Computed values

B3LYP-D4/C-PCM with 12 explicit outer waters gives [WO2(C2HO4)2(C2H2O4)(H2O)] (solvent: water) (octahedral, singlet, ligand bound by 3 carboxyl O, protonated at carboxyl O ×4; ligand, in any protonation state: oxalate) an average bond distance between W and the carboxyl O of the ligand of 2.113 angstrom, a W–oxo bond length (avg.) of 1.723 angstrom, an average W–OH₂ bond length of 2.147 angstrom, a count of donated hydrogen bonds to outer-sphere water of 4 and a number of H-bonds accepted from outer-shell waters of 4.